Computed values

compound & symmetry & functional & density of states N(E) averaged over approximately EF ± 0.4 eV [states/eV per atom] \\
\hline
Pd₂AgZn & P4/mmm & HSE12s & 0.194 \\